Simulation summary

| Crystal | Space group | System | measured | Theory | Result |
|---|---|---|---|---|---|
| HfO2 | Pca21 | -2% uniaxial strain along [010] | unstrained HfO2 (phase not stated): band gap 5.68 eV | DD-RSH-CAM | calculated band gap 7.08 eV |
| Ag2PdPt5 | Immm, No. 71 | - | - | PET-MAD-S 1.6 (machine-learned potential) | G_H 49.59 GPa; E_VRH 136.8 GPa; highest Γ-point phonon frequency of the simulation cell 210.6 cm-1; energy of mixing ΔE_mix (reference states: Pd3Ag and Pt3Ag, both in space group Cmmm) 12.24 meV per atom; Poisson's ratio (Voigt–Reuss–Hill average) 0.379; polycrystalline longitudinal sound velocity 3.852 km s⁻¹ |
| RhTi2V | P4/mmm, No. 123 | - | - | optPBE-vdW | atomic volume 15.0 Å³ per atom |
| Sc2Te4Zr | Cmmm, No. 65 | - | - | r²SCAN | D(E) averaged from about 0.2 eV below to about 0.2 eV above E_F 0.639 states/eV per atom |